DFT results

monoclinic ordered KAl0.5In0.5O2 (#10)
functional: r²SCAN
electron band mass: 0.36 m_0

monoclinic CsHSe (#11)
functional: GGA-PBEsol
electron band mass: 0.34 m_0

tetragonal Ca4MgO5 (#87)
functional: N12
remark: doubtful
electron band mass: 0.63 m_0

BeHg2Zn2Te5 (R3m)
functional: GGA-PBEsol
electron band mass: 0.04 m_0

triclinic BaCuO4 (#2)
functional: r²SCAN
remark: doubtful
electron band mass: 2.34 m_0

hexagonal BrF2K (#194)
functional: GGA-PBEsol
electron band mass: 1.04 m_0

tetragonal Ca2LiPSe (#123)
functional: DFT-LDA
electron band mass: 0.16 m_0

rhombohedral ordered GaP0.6Sb0.4 (#160)
functional: HISS
electron band mass: 0.13 m_0

tetragonal Ga2N4SnZn (#82)
functional: HSE
electron band mass: 0.15 m_0

K2NaIrH6 (Fm-3m)
functional: r2SCAN+D3(BJ)
electron band mass: 0.49 m_0

Ca4MgS5 (Immm)
functional: DFT-LDA
remark: doubtful
electron band mass: 0.41 m_0

monoclinic AgAuSe4 (#13)
functional: HSE
electron band mass: 0.23 m_0

tetragonal HgLiNaSe4Si (#82)
functional: HSE
electron band mass: 0.20 m_0

Ca2SiGeO6 (Fm-3m)
functional: GGA-PBEsol
electron band mass: 0.30 m_0

tetragonal ordered Mg0.5Zn0.5SiP2 (#82)
functional: WC
electron band mass: 0.33 m_0

tetragonal ordered MgS0.2Te0.8 (#119)
functional: r2SCAN+D3(BJ)
electron band mass: 0.29 m_0